When the reaction Cl* + RuO4 → RuO4Cl* (bound by one of its O in the place of that Cl) on Cl-terminated monoclinic HfO₂(1̄11) (2.3 terminal and 6.9 bridging Cl nm⁻²) (A = 1.31 nm², P = 10 Pa) is calculated with transition-state theory on r²SCAN+rVV10 (remark: this method missed its lab check on sticking probabilities; includes the strain of a crowded layer), the Arrhenius activation energy at 250 °C, relative to the adsorbed state is 1.13 eV, the log10(A / s⁻¹) for the reaction from the adsorbed state at 250 °C is 11.0, the log10(k/s⁻¹) from the adsorbed state at 250 °C is 0.1, the log10 of the rate constant of the reverse reaction in s⁻¹ at 250 °C is 10.4 and the base-10 logarithm of the per-site forward rate in s⁻¹ at 250 °C, assuming no reverse reaction is -8.2.
When the reaction [C7H5O2]* + Ru(tmm)(CO)3 → [C7H5O2]Ru(tmm)(CO)2* + CO (Ru(tmm)(CO)3 = tricarbonyl(trimethylenemethane)ruthenium) at a full inhibitor layer of benzoic acid (bound by PhCOOH + OH* → C7H5O2* + H2O; 3.4 per nm²) on amorphous SiO2 with 4.1 OH per nm² (1.45 nm² cell, gas at 10 Pa) is calculated with transition-state theory on optB88-vdW//r²SCAN+rVV10 (remark: not checked against measurements; one patch of a glass that a learned potential made; the slab has a lower form; with estimated vibrations), the Arrhenius activation energy at 250 °C, relative to the adsorbed state is 1.84 eV, the log10(k/s⁻¹) from the adsorbed state at 250 °C is -5.8, the log10 of the rate constant of the reverse reaction in s⁻¹ at 250 °C is 8.5, the log10 of the first-order rate constant for desorption of the gaseous product in s⁻¹ at 250 °C is 13.0 and the log10 of the reactive sticking probability at 250 °C is -16.8.